First-principles data

- vapor-phase conversion of PtCl₂(CO) into Pt(C₂H₅)Cl₂I(CO) via CH₃CH₂I oxidative addition: ωB97X-D3(BJ) Hirshfeld charge on the Pt in the first reactant 0.41 e, C-I distance (reacting bond in the second reactant) 2.13 Å, C-I Mayer bond order (reacting bond in the second reactant) 1.03, Hirshfeld charge on the C at the reaction site in the second reactant -0.08 e